DFT results

## SSeSn, 2D sheet
HSE results
calculated minimum direct energy gap: 2.185 eV

## Pb2TiSnO6 [Fm-3m]
HSEsol results
calculated minimum direct energy gap: 4.096 eV

## BaCaF4 [P4/mmm], +2% biaxial strain in the (001) plane
TPSS results
calculated minimum direct energy gap: 7.044 eV

## ordered In0.5Ga0.5S [P-6m2], P = 1.5 GPa
PBE+D3(BJ) results
calculated minimum direct energy gap: 1.043 eV

## indium fluoride InF3 [R-3c], R32 phase prior to relaxation
HSE results
calculated minimum direct energy gap: 6.451 eV
experiment: band gap 8.2 eV

## BaK2S2 [P-3m1]
GW (G0W0@PBE) results
calculated minimum direct energy gap: 4.352 eV

## lead zirconium oxide PbZrO3 [P4mm]
LDA results
calculated minimum direct energy gap: 2.557 eV

## lead tin oxide PbSnO2 [P4/nmm], ε_biax = +1.6% in the (001) plane
LDA results
calculated minimum direct energy gap: 1.629 eV

## ordered Hg0.5Zn0.5S [Cm], biaxially strained by +1.5% in the (010) plane, cell otherwise fixed
r²SCAN results
calculated minimum direct energy gap: 0.758 eV

## ordered RbCaAs0.5Sb0.5 [P4mm], ε_biax = +1% in the (001) plane
HSE06@PBE results
calculated minimum direct energy gap: 2.131 eV

## ordered Zn0.5Cd0.5Ga0.5Al1.5O4 [R3m], ε_biax = +0.75% in the (0001) plane
HSE06@PBE results
calculated minimum direct energy gap: 4.527 eV

## ordered HfS1.5Se0.5, 2D sheet, ΔL/L0 = +3% along the in-plane direction orthogonal to a shortest lattice vector, other dimensions clamped
HSE06@PBE results
calculated minimum direct energy gap: 1.963 eV

## Ba2SnTiO6 [P4mm], +4.5% shear strain between [001] and [100]
HSE03 results
calculated minimum direct energy gap: 4.336 eV

## ordered Hf0.5Zr0.5Se2, 2D sheet
HSE06@PBE results
calculated minimum direct energy gap: 1.260 eV

## ordered In0.5Al0.5N [P-6m2]
HSE06@PBE results
calculated minimum direct energy gap: 2.390 eV
experiment: In0.5Al0.5N (alloy, wurtzite, P63mc): optical gap 2.56 eV (film, sputtered on sapphire, degenerate n-type 10^20-10^21 cm-3, Burstein-Moss shifted)

## fluorite-type F2Hg
HSE06@PBE results
calculated minimum direct energy gap: 2.956 eV